DFT results

A W<sub>Sn</sub> center in trigonal PtSe<sub>4</sub>Sn [No. 164] (substituted fraction x = 1/4) was studied in LDA (remark: doubtful: it includes the strain energy of another functional's geometry), where its substitution energy equals 0.2 eV.